First-principles data

Ru(0001), with a quarter layer of O in hcp hollows (2×2), surface Ru atom (bonded to O and 9 Ru, and to O of the adsorbate; 1.1 Å below the adsorbate-free surface's top heavy atom; one of 2 alike) beside intact adsorbed HCHO, coverage 0.99 per nm²
functional: r2SCAN on r2SCAN+rVV10 geometries
initial-state Bader charge of Ru (no core hole): 0.41 e
Q_Bader of Ru (final state, incl. core-hole charge): 0.09 e